DFT results

With MACE-MPA-0 (machine-learned potential), we obtain for K2ClBr (R-3m) (+0.8% biaxial strain in the (0001) plane) a volume of 35.4 Å³ per atom.
With PET-OMAD-S+D3(BJ) (machine-learned potential), we obtain for Ge₃N₄ (I4̄3d, No. 220) a volume of 11.1 Å³ per atom.
With rigid-ion Morse (force field), we obtain for BaSrTi2O6 (Amm2) (+1.5% biaxial strain in the (001) plane) (remark: doubtful) a volume of 12.7 Å³ per atom.
Calculations on Ga6P5As (C222) with LDA yield a volume of 20.1 Å³ per atom.